Simulation summary

ordered HgSe0.75S0.25 [Amm2], under 2 GPa; MACE-MPA-0 (machine-learned potential) (remark: without LO-TO splitting); highest zone-center phonon frequency: 230 cm-1
bismuthinite (bismuth sulphide) [Pnma], -0.8% axial strain in the [001] direction; PET-OMat-S+D3(BJ) (machine-learned potential); lowest optical phonon at the zone centre (negative if imaginary): 35.90 cm⁻¹